1. LiCaP (P63/mmc): DFT (r2SCAN) formation enthalpy -1.17 eV/atom
2. Sr5As2S2 (C2/m, no. 12): DFT (r2SCAN) net magnetization 0.00 μ_B/atom
3. hexagonal Ge2Sb2Te5 (P-3m1): r²SCAN+D4 formation enthalpy -0.08 eV/atom; vs expt.: formation enthalpy = -96.16 kJ/mol (layered tetradymite-like, 298 K, silver-saturated, extrapolated from 455-505 K, EMF of galvanic cells)
4. GaRuO3 (P-1): DFT (r2SCAN) (remark: the magnetic order is undecided) largest local moment 0.69 μB, μ_0M_s 0.23 T, energy of the lowest non-ferromagnetic order relative to the ferromagnetic state 1 meV per magnetic atom
5. Ti-Fe-Pd-Sn compound Ti4Fe2Pd3Sn4 (P42/nmc, no. 137): DFT (r2SCAN) formation enthalpy -0.48 eV/atom
6. titanium iron carbide Ti5Fe3C (P4/mmm, no. 123): a learned potential, on a structure that the potential relaxed and DFT didn't MLIP-relaxed volume (no DFT relaxation) 12.92 Å³ per atom, formation energy from a machine-learning potential on its own relaxed structure without DFT relaxation -0.385 eV/atom, MLIP energy above competing phases (MLIP-relaxed structure, no DFT relaxation) 50 meV per atom
7. Li3Fe2P4O14 (P1, no. 1): hybrid DFT (HSE06) calculated bandgap energy 1.38 eV
8. Ag2SiO3 (P212121, no. 19): DFT (r2SCAN) G 19 GPa, Young's modulus of elasticity 55 GPa